Crystal	Case	Method	Result
layered hexagonal (held flat) GaN with Li on 4.17% of the cation sites and Si on 8.33% of the cation sites	stress-free, one quasi-random Ga42Si4Li2N48 cell	r2SCAN+rVV10	effective coordination of Ga atoms 3.6; d_mean(Ga), bond length 1.941 Å; effective coordination of Si atoms 3.9; d_mean(Si), bond length 1.805 Å; effective coordination of Li atoms 3.4; d_mean(Li), bond length 2.001 Å
h-BN-like bulk GaN (layers kept flat) with 18.8% of the cations replaced by Ca and 6.25% of the N atoms removed for charge compensation	stress-free, one quasi-random Ga39Ca9N45 cell	r2SCAN+rVV10	effective coordination of Ga atoms 3.5; d_mean(Ga), bond length 1.950 Å; effective coordination of Ca atoms 3.9; d_mean(Ca), bond length 2.291 Å; effective coordination of N atoms 3.4; d_mean(N), bond length 1.968 Å
layered hexagonal GaN alloyed with Zn and Si (16.7% and 16.7% of the cation sublattice, respectively), flat layers imposed	clamped to the wurtzite phase's (0001) plane at 0% biaxial strain, one quasi-random Ga32Zn8Si8N48 cell	r2SCAN+rVV10	effective coordination of Ga atoms 3.2; d_mean(Ga), bond length 1.857 Å; effective coordination of Zn atoms 3.1; d_mean(Zn), bond length 1.917 Å; effective coordination of Si atoms 3.5; d_mean(Si), bond length 1.734 Å
rock salt GaN with Be on 25% of the cation sites and Si on 25% of the cation sites	stress-free, one quasi-random Ga24Be12Si12N48 cell	r2SCAN+rVV10	effective coordination of Ga atoms 5.3; d_mean(Ga), bond length 2.056 Å; effective coordination of Si atoms 5.3; d_mean(Si), bond length 1.887 Å; effective coordination of Be atoms 3.1; d_mean(Be), bond length 1.716 Å
rock salt-type GaN:Be,Sn (4.17% Be, 4.17% Sn, relative to all cations)	stress-free, one quasi-random Ga44Be2Sn2N48 cell	r2SCAN+rVV10	effective coordination of Ga atoms 5.9; d_mean(Ga), bond length 2.104 Å; effective coordination of Sn atoms 6.0; d_mean(Sn), bond length 2.152 Å; effective coordination of Be atoms 3.0; d_mean(Be), bond length 1.710 Å
layered hexagonal GaN alloyed with Zn and Hf (16.7% and 16.7% of the cation sublattice, respectively), flat layers imposed	clamped to the wurtzite phase's (0001) plane at 0% biaxial strain, one quasi-random Ga32Zn8Hf8N48 cell	r2SCAN+rVV10	effective coordination of Ga atoms 3.1; d_mean(Ga), bond length 1.867 Å; effective coordination of Zn atoms 3.1; d_mean(Zn), bond length 1.922 Å; effective coordination of Hf atoms 4.1; d_mean(Hf), bond length 2.038 Å
layered hexagonal GaN alloyed with Be and Si (12.5% and 12.5% of the cation sublattice, respectively), flat layers imposed	stress-free, one quasi-random Ga36Be6Si6N48 cell	r2SCAN+rVV10	effective coordination of Ga atoms 3.5; d_mean(Ga), bond length 1.924 Å; effective coordination of Si atoms 3.6; d_mean(Si), bond length 1.776 Å; effective coordination of Be atoms 3.0; d_mean(Be), bond length 1.734 Å
layered hexagonal GaN alloyed with Mg and Zr (16.7% and 16.7% of the cation sublattice, respectively), flat layers imposed	clamped to the wurtzite phase's (0001) plane at -2% biaxial strain, one quasi-random Ga32Mg8Zr8N48 cell	r2SCAN+rVV10	effective coordination of Ga atoms 3.1; d_mean(Ga), bond length 1.836 Å; effective coordination of Mg atoms 3.4; d_mean(Mg), bond length 1.956 Å; effective coordination of Zr atoms 3.9; d_mean(Zr), bond length 2.023 Å
antipolar orthorhombic (Pbca) HfO2 co-doped with 9.38 cat.% Ga and 9.38 cat.% P	stress-free, one quasi-random Hf26Ga3P3O64 cell	r2SCAN+rVV10	effective coordination of Ga atoms 5.0; d_mean(Ga), bond length 1.971 Å; effective coordination of Hf atoms 6.4; d_mean(Hf), bond length 2.118 Å; effective coordination of P atoms 3.9; d_mean(P), bond length 1.567 Å